Computed values

CeRhGa<sub>3</sub> (No. 63) was studied in DFT (r2SCAN), where its elongation of the equilibrium crystal shape equals 1.09, its flatness of the equilibrium crystal shape equals 1.037, its percentage of total facet area from the dominant form in the equilibrium morphology equals 42 %, its area-weighted mean surface energy from the Wulff construction equals 1.17 J m⁻², its energy of formation for a particle 5 nanometres in size equals -0.605 eV atom⁻¹ and its Wulff crystal sphericity equals 0.92. CdAsP (No. 24) was studied in r2SCAN+rVV10, where its elongation of the equilibrium crystal shape equals 1.059, its flatness of the equilibrium crystal shape equals 1.05, its percentage of total facet area from the dominant form in the equilibrium morphology equals 51 %, its area-weighted mean surface energy from the Wulff construction equals 0.73 J m⁻², its energy of formation for a particle 5 nanometres in size equals 0.008 eV atom⁻¹ and its Wulff crystal sphericity equals 0.93. Mo<sub>5</sub>Ge<sub>3</sub> (No. 140) was studied in DFT (r2SCAN), where its elongation of the equilibrium crystal shape equals 1.02, its flatness of the equilibrium crystal shape equals 1, its percentage of total facet area from the dominant form in the equilibrium morphology equals 27 %, its area-weighted mean surface energy from the Wulff construction equals 1.81 J m⁻², its energy of formation for a particle 5 nanometres in size equals 0.107 eV atom⁻¹ and its Wulff crystal sphericity equals 0.96. Li<sub>3</sub>RuO<sub>4</sub> (No. 13) was studied in DFT (r2SCAN), where its elongation of the equilibrium crystal shape equals 1.1, its flatness of the equilibrium crystal shape equals 1.16, its percentage of total facet area from the dominant form in the equilibrium morphology equals 20 %, its area-weighted mean surface energy from the Wulff construction equals 1.024 J m⁻², its energy of formation for a particle 5 nanometres in size equals -1.735 eV atom⁻¹ and its Wulff crystal sphericity equals 0.93. Sc<sub>5</sub>Si<sub>6</sub> (No. 65) was studied in DFT (r2SCAN), where its elongation of the equilibrium crystal shape equals 1.1, its flatness of the equilibrium crystal shape equals 1.018, its percentage of total facet area from the dominant form in the equilibrium morphology equals 43 %, its area-weighted mean surface energy from the Wulff construction equals 1.19 J m⁻², its energy of formation for a particle 5 nanometres in size equals -0.586 eV atom⁻¹ and its Wulff crystal sphericity equals 0.91. Within r2SCAN+rVV10, Ca<sub>6</sub>Zn<sub>23</sub> (No. 225) is found to have an elongation of the equilibrium crystal shape of 1, a flatness of the equilibrium crystal shape of 1, a percentage of total facet area from the dominant form in the equilibrium morphology of 36 %, an area-weighted mean surface energy from the Wulff construction of 1.155 J m⁻², an energy of formation for a particle 5 nanometres in size of -0.095 eV atom⁻¹ and a Wulff crystal sphericity of 0.98. Within r2SCAN+rVV10, ScHf3Si4 (Pm) is found to have an elongation of the equilibrium crystal shape of 1.06, a flatness of the equilibrium crystal shape of 1.091, a percentage of total facet area from the dominant form in the equilibrium morphology of 32 %, an area-weighted mean surface energy from the Wulff construction of 1.94 J m⁻², an energy of formation for a particle 5 nanometres in size of -0.604 eV atom⁻¹ and a Wulff crystal sphericity of 0.93. Within r2SCAN+rVV10, LaGa<sub>2</sub> (No. 191) is found to have an elongation of the equilibrium crystal shape of 1, a flatness of the equilibrium crystal shape of 1.066, an area-weighted mean surface energy from the Wulff construction of 1.19 J m⁻², an energy of formation for a particle 5 nanometres in size of -0.592 eV atom⁻¹ and a Wulff crystal sphericity of 0.91. kagome Fe<sub>3</sub>Sn<sub>2</sub> was studied in DFT (r2SCAN), where its elongation of the equilibrium crystal shape equals 1, its flatness of the equilibrium crystal shape equals 1.06, its percentage of total facet area from the dominant form in the equilibrium morphology equals 46 %, its area-weighted mean surface energy from the Wulff construction equals 1.045 J m⁻², its energy of formation for a particle 5 nanometres in size equals 0.212 eV atom⁻¹ and its Wulff crystal sphericity equals 0.91. Zr3FeSi3 (C2/m) was studied in DFT (r2SCAN), where its elongation of the equilibrium crystal shape equals 1.05, its flatness of the equilibrium crystal shape equals 1.01, its percentage of total facet area from the dominant form in the equilibrium morphology equals 14.8 %, its area-weighted mean surface energy from the Wulff construction equals 1.97 J m⁻², its energy of formation for a particle 5 nanometres in size equals -0.595 eV atom⁻¹ and its Wulff crystal sphericity equals 0.95. Within r2SCAN+rVV10, Cu<sub>2</sub>GeSe<sub>2</sub>S (No. 44) is found to have an elongation of the equilibrium crystal shape of 1.1, a flatness of the equilibrium crystal shape of 1.087, a percentage of total facet area from the dominant form in the equilibrium morphology of 47 %, an area-weighted mean surface energy from the Wulff construction of 0.48 J m⁻², an energy of formation for a particle 5 nanometres in size of -0.224 eV atom⁻¹ and a Wulff crystal sphericity of 0.88. Sc5In2Bi2 (Cmce) was studied in DFT (r2SCAN), where its elongation of the equilibrium crystal shape equals 1.03, its flatness of the equilibrium crystal shape equals 1.385, its percentage of total facet area from the dominant form in the equilibrium morphology equals 32 %, its area-weighted mean surface energy from the Wulff construction equals 0.94 J m⁻², its energy of formation for a particle 5 nanometres in size equals -0.479 eV atom⁻¹ and its Wulff crystal sphericity equals 0.92. SiO<sub>2</sub> (No. 72) was studied in DFT (r2SCAN) (remark: with most of the surface rearranged), where its elongation of the equilibrium crystal shape equals 1.03, its flatness of the equilibrium crystal shape equals 1.26, its percentage of total facet area from the dominant form in the equilibrium morphology equals 28 %, its area-weighted mean surface energy from the Wulff construction equals 1.743 J m⁻², its energy of formation for a particle 5 nanometres in size equals -2.832 eV atom⁻¹ and its Wulff crystal sphericity equals 0.91. When SiO2 (amorphous) is measured, the mean surface energy is 0.27 J/m² (surface enthalpy). Ba<sub>3</sub>U<sub>2</sub>N<sub>6</sub> (No. 139) was studied in DFT (r2SCAN) (remark: with most of the surface rearranged), where its elongation of the equilibrium crystal shape equals 1, its flatness of the equilibrium crystal shape equals 1.18, its percentage of total facet area from the dominant form in the equilibrium morphology equals 85 %, its area-weighted mean surface energy from the Wulff construction equals 0.49 J m⁻², its energy of formation for a particle 5 nanometres in size equals -1.145 eV atom⁻¹ and its Wulff crystal sphericity equals 0.88. Co<sub>7</sub>Ni<sub>2</sub> (No. 162) was studied in DFT (r2SCAN), where its elongation of the equilibrium crystal shape equals 1, its flatness of the equilibrium crystal shape equals 1.02, its area-weighted mean surface energy from the Wulff construction equals 2.374 J m⁻², its energy of formation for a particle 5 nanometres in size equals 0.216 eV atom⁻¹ and its Wulff crystal sphericity equals 0.94. Zr<sub>8</sub>C<sub>5</sub> (No. 166) was studied in DFT (r2SCAN), where its elongation of the equilibrium crystal shape equals 1, its flatness of the equilibrium crystal shape equals 1.1, its area-weighted mean surface energy from the Wulff construction equals 1.92 J m⁻² and its energy of formation for a particle 5 nanometres in size equals -0.559 eV atom⁻¹. Co<sub>3</sub>Ga<sub>2</sub>Ge (No. 65) was studied in DFT (r2SCAN), where its elongation of the equilibrium crystal shape equals 1.04, its flatness of the equilibrium crystal shape equals 1.01, its area-weighted mean surface energy from the Wulff construction equals 1.356 J m⁻², its energy of formation for a particle 5 nanometres in size equals 0.026 eV atom⁻¹ and its Wulff crystal sphericity equals 0.91. SrPdIn (No. 62) was studied in r2SCAN+rVV10, where its elongation of the equilibrium crystal shape equals 1.05, its flatness of the equilibrium crystal shape equals 1.11, its percentage of total facet area from the dominant form in the equilibrium morphology equals 36 %, its area-weighted mean surface energy from the Wulff construction equals 0.89 J m⁻², its energy of formation for a particle 5 nanometres in size equals -0.540 eV atom⁻¹ and its Wulff crystal sphericity equals 0.94. Within DFT (r2SCAN), scheelite GdVO<sub>4</sub> is found to have an elongation of the equilibrium crystal shape of 1, a flatness of the equilibrium crystal shape of 1.26, a percentage of total facet area from the dominant form in the equilibrium morphology of 30 %, an area-weighted mean surface energy from the Wulff construction of 0.99 J m⁻², an energy of formation for a particle 5 nanometres in size of -3.133 eV atom⁻¹ and a Wulff crystal sphericity of 0.942. Within DFT (r2SCAN), Ta<sub>4</sub>Mo<sub>3</sub>Ir (No. 47) is found to have an elongation of the equilibrium crystal shape of 1.01, a flatness of the equilibrium crystal shape of 1.04, an area-weighted mean surface energy from the Wulff construction of 2.97 J m⁻², an energy of formation for a particle 5 nanometres in size of 0.027 eV atom⁻¹ and a Wulff crystal sphericity of 0.94. IrSb (No. 194) was studied in DFT (r2SCAN), where its elongation of the equilibrium crystal shape equals 1.35, its flatness of the equilibrium crystal shape equals 1, its percentage of total facet area from the dominant form in the equilibrium morphology equals 34 %, its area-weighted mean surface energy from the Wulff construction equals 1.09 J m⁻², its energy of formation for a particle 5 nanometres in size equals -0.062 eV atom⁻¹ and its Wulff crystal sphericity equals 0.94. Fe<sub>2</sub>CoSn<sub>3</sub> (No. 65) was studied in DFT (r2SCAN), where its elongation of the equilibrium crystal shape equals 1.03, its flatness of the equilibrium crystal shape equals 1.038, its area-weighted mean surface energy from the Wulff construction equals 0.96 J m⁻², its energy of formation for a particle 5 nanometres in size equals 0.226 eV atom⁻¹ and its Wulff crystal sphericity equals 0.93. Within DFT (r2SCAN), InMo<sub>3</sub>Te<sub>3</sub> (No. 176) is found to have an elongation of the equilibrium crystal shape of 8, a flatness of the equilibrium crystal shape of 1, an area-weighted mean surface energy from the Wulff construction of 0.15 J m⁻², an energy of formation for a particle 5 nanometres in size of -0.248 eV atom⁻¹ and a Wulff crystal sphericity of 0.63. LiFeP (No. 129) was studied in DFT (r2SCAN), where its elongation of the equilibrium crystal shape equals 1, its flatness of the equilibrium crystal shape equals 2.42, its percentage of total facet area from the dominant form in the equilibrium morphology equals 46 %, its area-weighted mean surface energy from the Wulff construction equals 0.77 J m⁻², its energy of formation for a particle 5 nanometres in size equals -0.499 eV atom⁻¹ and its Wulff crystal sphericity equals 0.82. Within r2SCAN+U, SrAu<sub>2</sub>O<sub>4</sub> (No. 88) is found to have an elongation of the equilibrium crystal shape of 1.38, a flatness of the equilibrium crystal shape of 1, an area-weighted mean surface energy from the Wulff construction of 1.43 J m⁻² and an energy of formation for a particle 5 nanometres in size of -1.161 eV atom⁻¹. Hf5Si4 (P41212) was studied in DFT (r2SCAN), where its elongation of the equilibrium crystal shape equals 1.05, its flatness of the equilibrium crystal shape equals 1, its percentage of total facet area from the dominant form in the equilibrium morphology equals 36 %, its area-weighted mean surface energy from the Wulff construction equals 2.05 J m⁻², its energy of formation for a particle 5 nanometres in size equals -0.564 eV atom⁻¹ and its Wulff crystal sphericity equals 0.97. Within r2SCAN+rVV10, MgTiRh (No. 129) is found to have an elongation of the equilibrium crystal shape of 1, a flatness of the equilibrium crystal shape of 2.05, a percentage of total facet area from the dominant form in the equilibrium morphology of 47 %, an area-weighted mean surface energy from the Wulff construction of 1.421 J m⁻², an energy of formation for a particle 5 nanometres in size of -0.381 eV atom⁻¹ and a Wulff crystal sphericity of 0.84. Y<sub>2</sub>Mo<sub>3</sub>Ge<sub>4</sub> (No. 62) was studied in DFT (r2SCAN), where its elongation of the equilibrium crystal shape equals 1.04, its flatness of the equilibrium crystal shape equals 1.021, its percentage of total facet area from the dominant form in the equilibrium morphology equals 20 %, its area-weighted mean surface energy from the Wulff construction equals 1.59 J m⁻², its energy of formation for a particle 5 nanometres in size equals -0.347 eV atom⁻¹ and its Wulff crystal sphericity equals 0.95. Ba<sub>3</sub>B<sub>2</sub>N<sub>4</sub> (No. 19) was studied in r2SCAN+rVV10, where its elongation of the equilibrium crystal shape equals 1.27, its flatness of the equilibrium crystal shape equals 1.029, its percentage of total facet area from the dominant form in the equilibrium morphology equals 57 %, its area-weighted mean surface energy from the Wulff construction equals 0.66 J m⁻², its energy of formation for a particle 5 nanometres in size equals -1.159 eV atom⁻¹ and its Wulff crystal sphericity equals 0.86. GdB<sub>2</sub>O<sub>4</sub>(OH) (No. 4) was studied in DFT (r2SCAN), where its elongation of the equilibrium crystal shape equals 1.15. FeIr<sub>8</sub> (No. 139) was studied in DFT (r2SCAN), where its elongation of the equilibrium crystal shape equals 1, its flatness of the equilibrium crystal shape equals 1.01, its percentage of total facet area from the dominant form in the equilibrium morphology equals 62 %, its area-weighted mean surface energy from the Wulff construction equals 2.592 J m⁻², its energy of formation for a particle 5 nanometres in size equals 0.268 eV atom⁻¹ and its Wulff crystal sphericity equals 0.93. Within r2SCAN+rVV10, PbLa<sub>5</sub>Te<sub>4</sub> (No. 87) is found to have an elongation of the equilibrium crystal shape of 1, a flatness of the equilibrium crystal shape of 1.001, an area-weighted mean surface energy from the Wulff construction of 0.64 J m⁻², an energy of formation for a particle 5 nanometres in size of -1.480 eV atom⁻¹ and a Wulff crystal sphericity of 0.82.